DFT results

TlLiO₂ [I4₁/amd, tetragonal] was studied in a search for the first decomposition (r2SCAN), in part estimated by learned potentials (remark: the crystal is unstable), where its energy to give off O2 equals 1.50 eV per molecule.